With ωB97M-V//r2SCAN+rVV10, we obtain for RuO4 adsorbed on amorphous SiO2 with 4.1 Si-CH3 per nm² (coverage 0.69 per nm², intact) (remark: not checked against measurements; one small patch, and a learned potential made the glass; at best metastable, as a reacted form is lower in r2SCAN+rVV10) an energy of adsorption, negative when adsorption is favorable of -0.54 eV. Calculations on the gas-phase reaction Ir(EtCp)(cod) + H2O → Ir(OH)(cod) + EtCpH (cod: 1,5-cyclooctadiene) with CCSD(T)//PBE0-D3(BJ) (remark: not checked against measurements; the saddle lies below the separated products; the barrier from the reactants' complex may be much higher) yield a one-step enthalpic barrier at 298 K, measured from the isolated reactants of 128.6 kJ mol⁻¹. With DD-PBE0, we obtain for single hydrogen atom at an oxygen vacancy site in a-In₂O₃ (E_F at the CBM, chemical potentials referenced to ½O₂ and ½H₂) (remark: a learned potential made the glass; not checked against measurements; only 7 of 21 sites gave a value; some of its traps are shallow in r2SCAN, and may ionise in a larger cell) a formation energy standard deviation among defect sites, charge -1 of 0.47 eV. With transition-state theory on rev-vdW-DF2//r2SCAN+rVV10, we obtain for the reaction O-[C3H9Si]* + Ru(EtCp)2 → O-Ru(EtCp)* + [C3H9Si]EtCp (Ru(EtCp)2 = bis(ethylcyclopentadienyl)ruthenium) at a full inhibitor layer of (dimethylamino)trimethylsilane (bound by SiMe3(NMe2) + H* → SiC3H9* + C2H7N; 3.4 per nm²), less one molecule per cell, on a-InGaZnO₄ slab with 6.9 surface OH per nm² (1.16 nm² periodic slab, gas held at 10 Pa) (remark: not checked against measurements; from a constrained structure, not a true saddle; one patch of a glass that a learned potential made; the final products' energy is unknown; the slab has a lower form; with estimated vibrations) a log₁₀ of the net reaction rate per surface site (s⁻¹) at 150 °C, side reactions ignored of -61.9, a log₁₀ of the net reaction rate per surface site (s⁻¹) at 250 °C, side reactions ignored of -50.4 and a log₁₀ of the net reaction rate per surface site (s⁻¹) at 350 °C, side reactions ignored of -42.6. Calculations on aqueous-phase Si–N bond scission by HF + H₃O⁺ in the SiCN model cluster Si(NH₂)₃-N(CH₃)SiH₃ (explicit solvation by 3 extra waters, 1 molar etchant in preassociated form, associative channel) with ωB97M-V/SMD//B3LYP-D4 (remark: this method missed its lab check; probably overstates the barrier, as another protonated group would leave first; a lower path may exist; ωB97M-V's Si-N barriers are far below those from measured etch rates) yield an electronic part (gas phase) of the Gibbs activation barrier at 25 °C of 26.8 kJ mol⁻¹, a continuum solvation correction ΔΔG_solv to the free-energy barrier at 25 °C of 25.7 kJ mol⁻¹, a ZPE part of the Gibbs barrier (25 °C) of -7.7 kJ mol⁻¹, a thermal enthalpy correction to ΔG‡ (excluding ZPE) at 25 °C of 1.0 kJ mol⁻¹ and an entropy term (-TΔS) of the free energy barrier at 25 °C of -3.8 kJ mol⁻¹. With rev-vdW-DF2//r2SCAN+rVV10, we obtain for the reaction RuO4 → RuO3* + O* on disordered RuO₂ adlayer on Ru(0001) with surface OH coverage of 3.8 per nm² (model of native RuOx on Ru) (1.57 nm² supercell) (remark: not checked against measurements; its electronic state is in doubt; one patch of a glass that a learned potential made) a final-state energy with products adsorbed, relative to reactants at infinite separation of -1.21 eV. With DD-PBE0 on HSE06 geometries, we obtain for the W_{Hf} defect in monoclinic hafnium(IV) oxide in P2₁/c, No. 14 (charge -1, spin 3/2, about C1 symmetry, nucleus: Hf with 7 O at 2.02 to 2.26 Å, 3.35 Å from the atom with the most spin) (remark: hardly checked against measurements for such a metal; the isotropic part lacks core polarization) an A_iso(¹⁷⁷Hf) of 5.52 MHz and a ¹⁷⁷Hf dipolar HFC A_dip (A∥ = A_iso + 2A_dip) of -0.23 MHz. With rev-vdW-DF2//r2SCAN+rVV10, we obtain for the reaction Hf(NEtMe)4 → C12H31HfN4* + H* (by C-H scission; Hf(NEtMe)4 = tetrakis(ethylmethylamido)hafnium) at a full inhibitor layer of butylphosphonic acid (bound by BuPO3H2 → PC4H10O3* + ½ H2; 5.4 per nm²) on pristine W(110) (1.48 nm² supercell) (remark: not checked against measurements; from a constrained structure, not a true saddle) an apparent barrier (transition state vs. separated reactants) of 7.55 eV, a reaction barrier from the adsorbed state of 8.18 eV and a change in transition-state energy due to the inhibitor (inhibited − uninhibited, most favorable site on each) of 10.38 eV. Calculations on gaseous Al(CF3)2 (name: bis(trifluoromethyl)aluminium) with ωB97X-D3(BJ) yield an Al(center)–C(ligand) distance of 2.048 Å and an angle C-Al-C of 110 deg. Calculations on P substituting for Ge at the (111) coherent twin boundary in Ge (germanium) in Fd3̄m, No. 227 (q = 0, with its own carrier (heavy-doping limit), referenced to the same site in the bulk) with r2SCAN (VASP) (remark: not checked against measurements) yield an E_seg (hexagonal stacking, 1.2 Å from the fault midplane) of -0.029 eV, a site energy at 2.1 Å from the fault center (cubic stacking) of -0.035 eV, a site energy at 4.5 Å from the fault center (cubic stacking) of 0.006 eV and a site energy at 5.3 Å from the fault center (cubic stacking) of 0.000 eV. Calculations on the formation of the MoCl₃(NH₂)⁺/Cl⁻ ion pair in electron collisions with free MoCl₄(NH₂) molecules with B2GP-PLYP-D3(BJ)//ωB97X-D3(BJ) (remark: not checked against measurements) yield a thermochemical onset at 0 K of 6.95 eV. With HSE06 (partly with r2SCAN force constants) + T-matrix and Boltzmann transport, we obtain for a substitutional vanadium atom in cubic diamond (carbon) (V relaxes away from the ideal site, net defect charge +1, phonon scattering by carriers not included) (remark: the same calculation in r2SCAN missed its lab check on dopants that give free carriers; from a small supercell, whose images affect the defect strongly) a critical defect concentration for a 10% drop in κ_L at room temperature of 1.2e+18 per cm³ and a critical defect concentration for a 50% drop in κ_L at room temperature of 1.9e+19 per cm³. Calculations on the reaction of WOCl₄ with H₂O₂ to form WO(OOH)Cl₃ and HCl in the gas phase with r2SCAN-D4//ωB97X-D3(BJ) (remark: the same calculation in ωB97M-V missed its lab check on transition metals' reaction enthalpies) yield a heat of reaction ΔH at 298 K of -21.7 kJ mol⁻¹. With HSE06 (partly with r2SCAN force constants) + T-matrix and Boltzmann transport, we obtain for Gd on Al's site in wurtzite AlN in P63mc (neutral, 1e20 defects/cm³) (remark: the same calculation in r2SCAN missed its lab check) an average defect scattering rate of 2 THz phonons from mass contrast alone of 4.5 ns⁻¹, an average defect scattering rate of 3 THz phonons from mass contrast alone of 59 ns⁻¹, an average defect scattering rate of 4 THz phonons from mass contrast alone of 490 ns⁻¹, an average defect scattering rate of 6 THz phonons from mass contrast alone of 100 ns⁻¹, an average defect scattering rate of 8 THz phonons from mass contrast alone of 58 ns⁻¹ and an average defect scattering rate of 12 THz phonons from mass contrast alone of 74 ns⁻¹. With RPBE, we obtain for the P_{Ni} defect in NiSi₂ (nickel disilicide) in Fm3̄m, No. 225 (remark: not checked against measurements; the real crystal may never be dilute in its defects) a relative formation energy of P (most stable site = 0) under extreme Ni-rich conditions, at which a native defect forms at no energy cost of 1.89 eV, a relative formation energy of P (most stable site = 0) under extreme Si-rich conditions, at which a native defect forms at no energy cost of 0.00 eV and a ΔE_f relative to the most stable P site (midpoint chemical potentials) of 0.91 eV. With r2SCAN+rVV10//rev-vdW-DF2, we obtain for B adlayer on the Ni(111) surface (surface cell area 0.85 nm²) (remark: not checked against measurements; the surface itself rearranges; lies above a mixture of thinner and denser layers in rev-vdW-DF2; may be far too high, as forms that rebuild the surface were set aside) an integral formation energy per adsorbate at 9.4 nm⁻², BH₃(g)/H₂(g) references of -1.19 eV. With r2SCAN+rVV10, we obtain for the etch step (*Si)3SiBr + HF(g) → (*Si)2SiBrF + *SiH (HF breaking the Si-Si back bond) on hydrogen-terminated silicon (111) with one Si-H bond per top-layer atom (1.15 nm² surface cell) a ZPE correction to E_ads (before reaction) of 0.05 eV. With r2SCAN+rVV10, we obtain for Hf(OEt)4 adsorbed on hydroxylated monoclinic ZrO2(-111), with 4.5 bridging OH per nm² (0.56 intact molecules per nm²) (remark: a bond of the surface opens) a shortest O_ads–Zr_surf bond distance of 2.17 Å, a shortest Hf_ads–O_surf bond distance of 2.14 Å, a shortest hydrogen bond donated by surface O-H groups, H···O distance of 1.87 Å, a maximum change in Hf–O bond length upon adsorption of 0.260 Å and a maximum change in C–O bond length upon adsorption of 0.030 Å. With RPBE//rev-vdW-DF2, we obtain for CH₃C(O)CC(CH₃)O adsorbed on the Al-terminated RuAl(100) surface (remark: the same calculation in rev-vdW-DF2 missed its lab check) a ΔE_form with CH₄, H₂O and H₂ gases as the energy reference of 4.67 eV. With r2SCAN, we obtain for polar orthorhombic (Pca21) HfO2 with Sm on 6.25% of the cation sites and compensating vacancies on 1.56% of the O sites (stress-free, one quasi-random Hf30Sm2O63 cell, single domain, axis 1 the long one and 3 along the polarization as counted from fluorite) (remark: not checked against measurements) an elastic modulus C11 of 357 GPa, an elastic modulus C22 of 388 GPa, an elastic modulus C33 of 386 GPa, an elastic modulus C23 of 126 GPa, an elastic modulus C13 of 107 GPa and an elastic modulus C12 of 138 GPa. Calculations on hydrolysis of the Si–O bond in the SiO₂ cluster model Si(OH)₃-OSi(OH)₃ by H2O in aqueous solution (pure water, 3 explicit water molecules added, associative alternative to the lowest pathway identified) with LC-ωPBE-D3(BJ)/SMD//B3LYP-D4 (remark: this method missed its lab check) yield an activation free energy at 25 °C (largest rise from the reactants or any earlier minimum) of 78.9 kJ mol⁻¹. With r2SCAN, we obtain for SnS-structured monolayer SnTe (+4% in-plane biaxial strain, coherent polarization reversal, lattice parameters held fixed) (remark: not checked against measurements) an energy barrier for polarization reversal of 72.31 meV per 4-atom cell. Calculations on the reaction AlH2(Me-amd)* → AlH(Me-amd)* + H* on Rh(111) (Me-amd: N,N'-dimethylacetamidinate) with r2SCAN+rVV10//rev-vdW-DF2 (remark: the same calculation in rev-vdW-DF2 missed its lab check; a bond is so stretched that an adsorbate may be little more than its pieces; the path may not begin at the reactant's pose; no saddle was found on the path; the slab's lower magnetic state isn't used) yield an energy barrier of the proposed pathway from the adsorbed reactant of 0.00 eV. Calculations on the SiH₄* + Cl* → SiH₃* + HCl* step on the (111) surface of NiSi with mixed Ni/Si termination with rev-vdW-DF2 (remark: not checked against measurements) yield a reaction energy relative to isolated adsorbed species, without coadsorbate interactions of 0.68 eV.